| formula | symmetry | system | method | remark | result |
|---|---|---|---|---|---|
| cubic AgCuSb | F4̄3m | (001) plane strained biaxially by -4.5% | BEEF-vdW | - | N(E) within ~0.2 eV of E_F 0.373 states/eV per atom; average electron speed at the Fermi level 8.690 10⁵ m/s; average of the two in-plane principal stresses (tension taken as positive) -3.396 GPa |
| cubic ScIrCo₄ | F4̄3m | - | DFT-LDA | - | N(E) within ~0.2 eV of E_F 1.127 states/eV per atom; near-E_F spin polarization -64.43 %; largest single-site spin moment (m_max) 1.546 μB |
| trigonal Ga₂Al₂N₃As | P3m1 | at p = 10 GPa | HSE06 hybrid DFT | - | N(E) within ~0.2 eV of E_F 0.074 states/eV per atom |
| tetragonal Li₄CuSi | P4/mmm | - | r2SCAN+SOC | - | N(E) within ~0.2 eV of E_F 0.295 states/eV per atom |
| MgTiCuZn | F-43m | at 15 GPa | OFR2 | - | N(E) within ~0.2 eV of E_F 0.469 states/eV per atom; average electron speed at the Fermi level 4.524 10⁵ m/s |
| rhombohedral Sc₂SnAs | R3̄m | - | MS-PBEl | - | N(E) within ~0.2 eV of E_F 0.343 states/eV per atom; average electron speed at the Fermi level 5.389 10⁵ m/s |
| cubic NbRh | Pm3̄m | at the lattice parameters of MnRh | DFT-LDA | - | N(E) within ~0.2 eV of E_F 1.404 states/eV per atom; average electron speed at the Fermi level 4.786 10⁵ m/s |
| tetragonal Mg₂LiNi | P4/mmm | at the lattice parameters of Mg₂PdNi | HSE06 hybrid DFT | - | N(E) within ~0.2 eV of E_F 0.375 states/eV per atom; near-E_F spin polarization -4.04 %; largest single-site spin moment (m_max) 0.104 μB |
| L12 TiCo₃ | - | (001) plane strained biaxially by +1.5% | SOGGA | - | N(E) within ~0.2 eV of E_F 1.257 states/eV per atom; average electron speed at the Fermi level 2.313 10⁵ m/s; near-E_F spin polarization -53.88 %; largest single-site spin moment (m_max) 1.066 μB; ΔE vs. the undeformed cell 3.357 meV/atom; average of the two in-plane principal stresses (tension taken as positive) 3.432 GPa |
| tetragonal Zr₂InMg | P4/mmm | - | DFT-LDA | - | N(E) within ~0.2 eV of E_F 0.838 states/eV per atom; average electron speed at the Fermi level 3.420 10⁵ m/s |
| Sc2Fe3Ir | R-3m | - | DFT-LDA | - | N(E) within ~0.2 eV of E_F 0.970 states/eV per atom; near-E_F spin polarization -7.96 %; largest single-site spin moment (m_max) 1.649 μB |
| ScAlSi | P-62m | - | SG4 | - | N(E) within ~0.2 eV of E_F 0.428 states/eV per atom |
| monoclinic barium pernitride | C2/c | at the lattice parameters of RaN₂ | r2SCAN meta-GGA | - | N(E) within ~0.2 eV of E_F 0.511 states/eV per atom |
| tetragonal Sc₂HfZnN | P4/mmm | - | PBEsol+SOC | - | N(E) within ~0.2 eV of E_F 0.378 states/eV per atom |
| orthorhombic HfTaNbC₃ | Imm2 | uniaxially strained by -1.5% along [100] | r2SCAN+D3(BJ) | - | N(E) within ~0.2 eV of E_F 0.285 states/eV per atom |
| tetragonal HfMoNiSi₂ | I4̄m2 | at the lattice parameters of HfCoNiSi₂ | r2SCAN meta-GGA | - | N(E) within ~0.2 eV of E_F 0.652 states/eV per atom |
| γ′-Fe₃PdN | - | - | DFT (PBEsol) | - | N(E) within ~0.2 eV of E_F 0.881 states/eV per atom; near-E_F spin polarization -56.24 %; largest single-site spin moment (m_max) 2.399 μB |
| orthorhombic NbNiSi | Imma | - | HISS | - | N(E) within ~0.2 eV of E_F 0.383 states/eV per atom |
| tetragonal Co₃SiAl₂ | P4/mmm | - | DFT (PBEsol) | - | N(E) within ~0.2 eV of E_F 0.490 states/eV per atom; near-E_F spin polarization 24.18 %; VRH shear modulus G 106.2 GPa; isotropic Young's modulus in the Voigt–Reuss–Hill (VRH) scheme 271.5 GPa; elastic stiffness constant C11 303.9 GPa; elastic stiffness constant C12 159.0 GPa |
| tetragonal Sc₃ZnAl₂ | P4/mmm | +3% (110) biaxial strain, out-of-plane dimension fixed | rSCAN | - | N(E) within ~0.2 eV of E_F 0.527 states/eV per atom |
| tetragonal NbRhPtPd | I4̄m2 | at the lattice parameters of NbRhPtCu | r2SCAN+SOC | - | N(E) within ~0.2 eV of E_F 0.605 states/eV per atom; average electron speed at the Fermi level 3.821 10⁵ m/s |
| hexagonal Nb₄AuC₂S | P6̄m2 | - | BLYP | - | N(E) within ~0.2 eV of E_F 0.402 states/eV per atom |
| trigonal TaNbMo₂C₂ | P3m1 | - | HSE06 hybrid DFT | - | N(E) within ~0.2 eV of E_F 0.317 states/eV per atom |
| BaSrMg | F-43m | - | rSCAN | - | N(E) within ~0.2 eV of E_F 1.667 states/eV per atom; average electron speed at the Fermi level 2.521 10⁵ m/s |
| InGeTe2 | R-3m | +0.5% uniaxial strain along [1-100] | DFT (PBEsol) | - | N(E) within ~0.2 eV of E_F 0.415 states/eV per atom; average electron speed at the Fermi level 7.497 10⁵ m/s; ΔE vs. the undeformed cell 0.099 meV/atom; uniaxial stress σ (positive in tension) 0.224 GPa |
| Ba3MgN | Pm-3m | - | DFT (PBEsol) | - | N(E) within ~0.2 eV of E_F 1.036 states/eV per atom; VRH shear modulus G 16.56 GPa; isotropic Young's modulus in the Voigt–Reuss–Hill (VRH) scheme 41.60 GPa; elastic stiffness constant C11 48.96 GPa; elastic stiffness constant C12 18.14 GPa; elastic stiffness constant C44 17.38 GPa |
| hexagonal AuB₃ | P6̄m2 | at the lattice parameters of IrB₃ | DFT-LDA | - | N(E) within ~0.2 eV of E_F 0.056 states/eV per atom |
| hexagonal LuNiZn₄ | P6̄m2 | - | HSE12s | - | N(E) within ~0.2 eV of E_F 0.351 states/eV per atom |
| TiTa4 | R-3m | -3.6% biaxial strain in the (0001) plane | DFT (PBEsol) | - | N(E) within ~0.2 eV of E_F 1.560 states/eV per atom; ΔE vs. the undeformed cell 42.14 meV/atom; average of the two in-plane principal stresses (tension taken as positive) -10.46 GPa |
| hexagonal Zr₂HfN | P6₃/mmc | at the lattice parameters of Zr₂TiN | HSEsol | - | N(E) within ~0.2 eV of E_F 0.577 states/eV per atom |
| tetragonal NbPt₂Al | P4/mmm | - | DFT (PBEsol) | - | N(E) within ~0.2 eV of E_F 0.651 states/eV per atom; average electron speed at the Fermi level 4.147 10⁵ m/s; VRH shear modulus G 81.77 GPa; isotropic Young's modulus in the Voigt–Reuss–Hill (VRH) scheme 219.3 GPa; elastic stiffness constant C11 309.7 GPa; elastic stiffness constant C12 161.5 GPa |
| trigonal diiron silicide | P3̄m1 | applied [0001]–[112̄0] shear of +1.5% | r2SCAN meta-GGA | doubtful | N(E) within ~0.2 eV of E_F 0.349 states/eV per atom; near-E_F spin polarization 61.08 %; largest single-site spin moment (m_max) 2.801 μB; ΔE vs. the undeformed cell 1.044 meV/atom; stress in shear 2.090 GPa |